First-principles data

PW91 predicts that the (010) surface of CaAg in Cmcm (17.1 Å film) (remark: doubtful: it includes the strain energy of another functional's geometry) has an E$_{surf}$ of 0.55 J m⁻².